Calculated properties

Task: estimate the r2SCAN shifted to the HSE06 gap result for Mg$_{2}$TaPd$_{3}$Sb$_{3}$ (space group Cc).
Answer: theoretical onset above band gap 0.34 eV, onset of direct absorption at 10 per μm 1.06 eV, direct absorption at 589 nm 44 per μm and efficiency of an ideal solar cell 0.5 μm thick by direct absorption 15.6 %

Q: What does r2SCAN+rVV10 shifted to the HSE06 gap give for K2BeSnSe4 (space group I-4)?
A: The theoretical onset above band gap is 0.09 eV, the onset of direct absorption at 10 per μm is 3.27 eV, the direct absorption at 589 nm is 0.00 per μm and the efficiency of an ideal solar cell 0.5 μm thick by direct absorption is 8.1 %.

Q: What does r2SCAN shifted to the HSE06 gap give for Pb2O3 (space group Pnma)?
A: The theoretical onset above band gap is 0.20 eV, the onset of direct absorption at 10 per μm is 1.82 eV, the direct absorption at 589 nm is 28 per μm and the efficiency of an ideal solar cell 0.5 μm thick by direct absorption is 27.2 %.

Task: estimate the r2SCAN shifted to the HSE06 gap result for BaCuAsS$_{3}$ (space group Pbam).
Answer: theoretical onset above band gap 0.27 eV, onset of direct absorption at 10 per μm 3.13 eV, direct absorption at 589 nm 0.00 per μm and efficiency of an ideal solar cell 0.5 μm thick by direct absorption 11.9 %

Task: estimate the r2SCAN shifted to the HSE06 gap result for AgGaSeS (space group I2$_{1}$2$_{1}$2$_{1}$).
Answer: theoretical onset above band gap 0.14 eV, onset of direct absorption at 10 per μm 3.15 eV, direct absorption at 589 nm 2.0 per μm and efficiency of an ideal solar cell 0.5 μm thick by direct absorption 21.9 %

Q: What does r2SCAN+rVV10 shifted to the HSE06 gap give for ordered Cs$_{0.5}$Rb$_{0.5}$AgBr$_{2}$ (space group P4/mmm)?
A: The theoretical onset above band gap is 1.96 eV, the onset of direct absorption at 10 per μm is 3.59 eV, the direct absorption at 589 nm is 0.00 per μm and the efficiency of an ideal solar cell 0.5 μm thick by direct absorption is 1.0 %.

Task: estimate the r2SCAN shifted to the HSE06 gap result for BaPd2F8 (space group C2/m).
Answer: theoretical onset above band gap 0.09 eV, onset of direct absorption at 10 per μm 3.34 eV, direct absorption at 589 nm 0.00 per μm and efficiency of an ideal solar cell 0.5 μm thick by direct absorption 2.2 %

Q: What does r2SCAN+rVV10 shifted to the HSE06 gap give for Rb2CeS2Cl2 (space group I4/mmm)?
A: The theoretical onset above band gap is 0.12 eV, the onset of direct absorption at 10 per μm is 2.76 eV, the direct absorption at 589 nm is 5.4 per μm and the efficiency of an ideal solar cell 0.5 μm thick by direct absorption is 28.9 %.